formula, functional, DOS within ~0.4 eV of EF [states/eV per atom]
A15 Nb₃In, rev-vdW-DF2, 1.338